cubic Laves phase Co2Y (Fd-3m) by LDA => net spin moment 0.00 μB/atom [experiment: Co2Y (amorphous): saturation moment per atom = 1.07 μB (per Co atom, extrapolated to 0 K)]
NbAl2LiO6 (R3) by MACE-MPA-0 (machine-learned potential) => volume per atom 9.9 Å3/atom